Task: estimate the r2SCAN+rVV10 result for C12H8Ca2O6 (space group P21/c).
Answer: elastic constant (C44) 23.9 GPa, elastic constant (C55) 16.3 GPa, elastic constant (C66) 10.3 GPa, elastic constant (C15) 28.6 GPa, elastic constant (C25) 9.2 GPa and elastic constant (C35) 4.1 GPa

Q: What does r2SCAN give for Sc6SiP2Te3 (space group C2/m)?
A: The elastic constant (C11) is 172 GPa, the elastic constant (C12) is 31.2 GPa, the elastic constant (C13) is 37.7 GPa, the elastic constant (C22) is 148 GPa, the elastic constant (C23) is 59.9 GPa and the elastic constant (C33) is 142 GPa.

Q: What does r2SCAN give for Sc4MgRu (space group P4/mmm)?
A: The elastic constant (C11) is 144 GPa, the elastic constant (C12) is 34.2 GPa, the elastic constant (C13) is 47.2 GPa, the elastic constant (C33) is 79.3 GPa, the elastic constant (C44) is 49.5 GPa and the elastic constant (C66) is 28.2 GPa.

Task: estimate the r2SCAN result for LaRhPF (space group P4/nmm).
Answer: elastic constant (C11) 221 GPa, elastic constant (C12) 107 GPa, elastic constant (C13) 88.2 GPa, elastic constant (C33) 189 GPa, elastic constant (C44) 76.2 GPa and elastic constant (C66) 103 GPa